| crystal | symmetry | system | method | remark | result | experimental value |
|---|---|---|---|---|---|---|
| tetragonal TiCoCu | P4/nmm | point defect Pt$_\text{Cu}$, 1 out of 8 | PBEsol | - | lattice parameter a 3.053 Å; c 8.082 Å; mean dopant–neighbour distance over the 14 closest atoms 2.761 Å; ΔV$_{atom}$/V$_{atom}$ 1.564 % | - |
| Y3Pt2AuZn3 | P-62m | (10-10) surface, 18.9 Å film | r²SCAN | - | surface energy 1.56 J/m2 | - |
| 3R-tantalum(IV) selenide | R3m | point defect In$_\text{Ta}$, 25% In doping | r2SCAN+D3(BJ) | - | lattice parameter a 3.545 Å; c 19.39 Å; mean dopant–neighbour distance over the 6 closest atoms 2.765 Å; ΔV$_{atom}$/V$_{atom}$ 6.223 % | - |
| orthorhombic ordered Ba$_{0.5}$Sr$_{0.5}$CaSn | Pmn2$_1$ | - | PET-MAD-S 1.6 (machine-learned potential) | - | transverse acoustic velocity v$_T$ in polycrystalline form 2.090 km/s; Θ$_D$ (elastic) 208.3 K | - |
| (10$\bar{1}$1) AlB2-type magnesium diboride surface | P6/mmm | film thickness 10.6 Å | LDA | - | WF 3.85 eV | - |
| orthorhombic ordered Sn$_{0.5}$Ge$_{0.5}$InP$_2$ | Fmm2 | point defect Va$_\text{P}^{0}$ (site 1 of 2), supercell of 32 atoms | r²SCAN | - | mean radial shift ⟨Δr⟩ of the defect's first neighbours (negative if inward) -0.236 Å; largest displacement of a host atom 0.537 Å | - |
| (100) orthorhombic copper indium ditelluride surface | Pmn2$_1$ | film thickness 4.4 Å | r2SCAN+SOC | doubtful: it includes the strain energy of another functional's geometry | surface energy 0.26 J/m2 | - |
| orthorhombic Tl$_2$VCl$_3$F$_3$ | Fmm2 | - | r²SCAN | doubtful: the cell and its end members may not have kept one structure | enthalpy of mixing ΔH$_{mix}$ from the Fm$\bar{3}$m end members Tl$_2$VF$_6$ and Tl$_2$VCl$_6$ -33.11 meV per atom | - |
| cubic Ba$_2$MgRuO$_6$ | Fm$\bar{3}$m | point defect Os$_\text{Ru}$, 1 out of 4 | HSE06 | not the ground state | substitution energy -2.65 eV | - |
| (010) orthorhombic MgCd$_2$SSe$_2$ surface | Imm2 | film thickness 12.6 Å | GW (G0W0@PBEsol) | - | calculated minimum vertical band gap 2.926 eV | - |
| tetragonal Ca$_2$Cu$_3$AlGe$_4$ | P$\bar{4}$m2 | - | PBEsol | - | formation energy -0.42 eV atom⁻¹ | - |
| tetragonal ordered Cs$_{0.2}$Rb$_{0.8}$Br | I4/mmm | - | PET-OMAD-S (machine-learned potential) | - | atomic volume 41.5 Å³/atom | - |
| (11$\bar{2}$0) trigonal CoAl$_5$ surface | P$\bar{3}$m1 | film thickness 8.4 Å | optB88-vdW | doubtful: it includes the strain energy of another functional's geometry | surface energy 1.33 J/m2 | - |
| rhombohedral Ta$_4$TiC$_5$ | R$\bar{3}$m | point defect Hf$_\text{Ta}$ (site 2 of 2), 1 out of 16 | r²SCAN | - | substitution energy -0.94 eV | - |
| Al2PAs | P-6m2 | - | r²SCAN | - | atomic volume 17.0 Å³/atom | - |
| trigonal RhCu$_3$Al$_6$ | P3m1 | - | PBEsol | - | atomic volume 14.7 Å³/atom | - |
| Cs2TiSb2 | Ibam | neutral Sb vacancy, 30-atom cell, from the pure elements | LDA | doubtful: it includes the strain energy of another functional's geometry | energy of formation 3.28 eV | - |
| Ba4Ta2O9 | P63/m | Ru substituting for Ta, 1 in 4 | r²SCAN | doubtful | highest spin moment of any atom 1.646 μ_B | - |
| BaAg2In2 | Cmme | Zr substituting for Ba, 1 in 6 | r2SCAN+SOC | - | mean density of states in a window of roughly ±0.4 eV centred on E$_F$ 0.578 states/eV per atom | - |
| orthorhombic Y$_3$Co | Pnma | - | r²SCAN | - | atomic volume 26.0 Å³/atom | - |
| V2FeS4 | Pm | - | r²SCAN | - | mean density of states in a window of roughly ±0.4 eV centred on E$_F$ 0.553 states/eV per atom | - |
| (010) orthorhombic CuBSe$_2$ surface | Pna2$_1$ | film thickness 3.7 Å | PBEsol | - | surface energy 0.33 J/m2 | - |
| WNi2Co | Ama2 | - | MACE-MPA-0 (machine-learned potential) | - | bulk modulus K 251 GPa | - |
| (100) perovskite YRuO$_3$ surface | - | film thickness 5.8 Å | r²SCAN | - | highest spin moment of any atom 0.635 μ_B | - |
| orthorhombic K$_2$H$_2$AlOF$_5$ | Cmcm | point defect Sn$_\text{Al}$, 1 out of 4 | r²SCAN | - | total magnetic moment per cell 1 μ_B | - |
| monoclinic Si$_6$Ge$_5$Sn | Pm | point defect Li$_\text{i}^{0}$, 24-atom cell, μ$_i$ = μ$_i$(pure element) | PET-OMat-S (machine-learned potential) | - | energy of formation -0.02 eV | - |
| TaMnPt2 | I4/mmm | - | PET-OMat-S (machine-learned potential) | - | bulk modulus K 200 GPa | - |
| monoclinic strontium iron niobate | P2$_1$/c | point defect Va$_\text{Nb}^{0}$, supercell of 40 atoms | PBEsol0 | not the ground state | calculated largest spacing between adjacent energy levels near the Fermi level 1.580 eV; calculated HOMO-LUMO gap 0.000 eV; total magnetic moment per cell 15 μ_B; highest spin moment of any atom 3.846 μ_B | undoped Sr2FeNbO6 (cubic double perovskite, Fm-3m): band gap 2.06 eV |
| orthorhombic ordered Ga$_{0.25}$Al$_{0.75}$Sb$_{0.25}$P$_{0.25}$As$_{0.5}$ | Amm2 | - | HSE06 | - | v$_L$ (polycrystal) 5.715 km/s; transverse acoustic velocity v$_T$ in polycrystalline form 3.293 km/s; Θ$_D$ (elastic) 378.7 K | - |
| Ag$_2$In | - | film, in (001) orientation,, ~12 Å slab cut parallel to the {0001} planes of the hexagonal parent structure | HSE06 | - | mean density of states in a window of roughly ±0.2 eV centred on E$_F$ 0.239 states/eV per atom | - |
| Ti3Cu3O | Fd-3m | Bi substituting for Ti, 1 in 12 | r²SCAN | - | lattice parameter a 11.30 Å; mean dopant–neighbour distance over the 2 closest atoms 2.674 Å; ΔV$_{atom}$/V$_{atom}$ 3.725 % | - |
| (110) tetragonal Pt$_4$PdCu$_4$ surface | I4/mmm | film thickness 11.3 Å | r2SCAN+SOC | doubtful: it includes the strain energy of another functional's geometry | surface energy 2.01 J/m2 | - |